Simulation summary

1. alpha-cristobalite SiO2 (101) surface, single silanol coverage 4.9 /nm², reaction O-H* + SiMe3(OMe) + MeNH2 → O-SiMe3* + MeOH + MeNH2 (first ligand exchange), A = 1.63 nm² per surface cell: r2SCAN+rVV10 d(Si-O) of the new bond, product 1.66 Å